Simulation summary

| formula | space group | system | functional | remark | result |
|---|---|---|---|---|---|
| body-centered cubic tantalum | - | Cr_Ta, 1 in every 32 substituted | PBEsol | - | substitution energy E_sub 0.38 eV |
| RuRh4Pt4 | I4/mmm | (100) surface, slab thickness = 8.2 Å | HSE06 | doubtful: it includes the strain energy of another functional's geometry | surface formation energy 2.27 J/m2 |